First-principles data

Q: What does PET-OMat-S (machine-learned potential) give for MnFe2Co [Cmmm] ((100) plane strained biaxially by +4.5%, remaining dimensions unchanged)?
A: The E_strained − E_unstrained is 51.20 meV atom⁻¹ and the average in-plane normal stress (+ tensile, − compressive) is 14.99 GPa.

Q: What does MACE-MPA-0 (machine-learned potential) give for Zn2InAl3O8 [Cm] (uniaxial strain ε = +2% along [100])?
A: The E_strained − E_unstrained is 3.231 meV atom⁻¹ and the uniaxial stress (+ tensile, − compressive) is 4.791 GPa.

Task: estimate the PET-MAD-S 1.6 (machine-learned potential) result for In3GaSe4 [I422] (+2.4% biaxial strain in the (110) plane, other dimensions held).
Answer: E_strained − E_unstrained 6.658 meV atom⁻¹ and average in-plane normal stress (+ tensile, − compressive) 1.545 GPa

Q: What does PBEsol give for α-GeTe (uniaxial strain ∥ [11-20]: +1.5%, transverse dimensions constant)?
A: The E_strained − E_unstrained is 1.787 meV atom⁻¹ and the uniaxial stress (+ tensile, − compressive) is 1.519 GPa.

Task: estimate the GFN1-xTB (tight binding) result for hexagonal close-packed Ti (under biaxial strain of -0.5% in the (0001) plane).
Answer: E_strained − E_unstrained 0.697 meV atom⁻¹ and average in-plane normal stress (+ tensile, − compressive) -1.385 GPa

Task: estimate the PET-MAD-S 1.6+D3(BJ) (machine-learned potential) result for Al2O3 [R3m] (uniaxial strain ∥ [0001]: +2.4%, transverse dimensions constant).
Answer: E_strained − E_unstrained 6.520 meV atom⁻¹ and uniaxial stress (+ tensile, − compressive) 9.508 GPa

Task: estimate the GFN1-xTB (tight binding) result for NiSi2 [Fm-3m] (uniaxial strain ε = -1.5% along [001]).
Answer: E_strained − E_unstrained -0.195 meV atom⁻¹ and uniaxial stress (+ tensile, − compressive) 0.110 GPa

Task: estimate the GFN1-xTB (tight binding) result for Co2Ni2GeSi3 [Pm] (-2% uniaxial strain along [001]).
Answer: E_strained − E_unstrained 1.797 meV atom⁻¹ and uniaxial stress (+ tensile, − compressive) -2.055 GPa

Task: estimate the PBE result for rock salt MgSe [Fm-3m] (under biaxial strain of -1.2% in the (111) plane).
Answer: E_strained − E_unstrained 2.622 meV atom⁻¹ and average in-plane normal stress (+ tensile, − compressive) -1.696 GPa

Q: What does MACE-MPA-0 (machine-learned potential) give for ordered W0.5Mo0.5O3 [P4mm] (under biaxial strain of -2% in the (001) plane)?
A: The E_strained − E_unstrained is 13.46 meV atom⁻¹ and the average in-plane normal stress (+ tensile, − compressive) is -7.176 GPa.

Q: What does PBEsol give for In5Sn [R32] (under biaxial strain of -1% in the (0001) plane) (remark: doubtful)?
A: The E_strained − E_unstrained is 1.030 meV atom⁻¹.

Q: What does PET-OMAD-S (machine-learned potential) give for AgCuAs2S2 [Pmn21] (-1.5% uniaxial strain along [100], other dimensions held)?
A: The E_strained − E_unstrained is 1.273 meV atom⁻¹ and the uniaxial stress (+ tensile, − compressive) is -1.321 GPa.

Q: What does GFN1-xTB (tight binding) give for bronze-phase TiO2 (uniaxial strain ε = +2.4% along [010])?
A: The E_strained − E_unstrained is 3.036 meV atom⁻¹ and the uniaxial stress (+ tensile, − compressive) is 3.751 GPa.

Q: What does PBE give for LaLuO3 [Pnma] (uniaxial strain ε = -1.5% along [010])?
A: The E_strained − E_unstrained is 1.809 meV atom⁻¹ and the uniaxial stress (+ tensile, − compressive) is -2.477 GPa.

Task: estimate the PET-MAD-S 1.6+D3(BJ) (machine-learned potential) result for As4S4TeSe [Imm2] (uniaxial strain ε = +3% along [100]).
Answer: E_strained − E_unstrained 4.726 meV atom⁻¹ and uniaxial stress (+ tensile, − compressive) 1.704 GPa

Q: What does PBE give for ZnO [F-43m] (under biaxial strain of -1% in the (111) plane)?
A: The E_strained − E_unstrained is 2.342 meV atom⁻¹ and the average in-plane normal stress (+ tensile, − compressive) is -2.301 GPa.